{"formula": "monoclinic HfO2", "sg": "P21/c", "case": "Nb on Hf's site next to interstitial H, charge +1, spin 1/2, about C1 symmetry, nucleus: O with 1 H at 1.91 Å, 1 Nb at 2.05 Å and 2 Hf at 2.08 to 2.14 Å, 2.05 Å from the atom with the most spin", "xc": "HSE", "¹⁷O A-tensor eigenvalue of smallest magnitude [MHz]": 5.57, "¹⁷O principal hyperfine coupling constant (middle by magnitude) [MHz]": -6.58, "¹⁷O HFC principal value A_ii (greatest in magnitude) [MHz]": 7.25, "core-polarization contribution to the ¹⁷O isotropic hyperfine coupling constant [MHz]": 1.63}